First-principles data

Compound; Space group; Theory; net magnetization [μ_B/atom]
YTi2Si2; P-3m1, #164; PBE; 0.36